melt-quenched amorphous InGaZnO4 (quench rate 3 K/ps), O atom (bonded to 3 In and 1 Ga; 2.52 Å from the defect) at an O vacancy holding one H (charge -1; as H on metal; the missing O was bonded to 2 In, 1 Ga and 1 Zn; nearest metals In at 1.3 Å, In at 2.1 Å, Ga at 2.3 Å, Zn at 2.7 Å and Ga at 3.4 Å)
functional: r²SCAN
remark: such values missed their lab check; a learned potential made the glass; metals trap two of the electrons, and in HSE06 such forms are almost never as stable as charge +1
quadrupole coupling C_Q of ¹⁷O: -3.15 MHz
field-gradient asymmetry η: 0.39